First-principles data

Q: What does DFT (LDA) give for beta-molybdenum digermanide (I4/mmm, no. 139) (applied [100]–[001] shear of +1.2%)?
A: The density of states N(E) averaged over approximately E_F ± 0.2 eV is 0.258 states/eV per atom and the Fermi-surface average of v_F is 3.923 10⁵ m/s.